Calculated properties

- Bi$_4$InSe$_7$ in C2/m: r²SCAN+rVV10 modulus of rigidity 16 GPa, Young's modulus (Y) 41 GPa
- CdIn$_2$SnAs$_4$ in I-42m: RPBE (remark: relaxed again to a volume 9% larger than its try's) RPBE adsorption energy of CO -0.06 eV, RPBE adsorption energy of COOH -0.11 eV, RPBE adsorption energy difference (CO minus COOH) 0.05 eV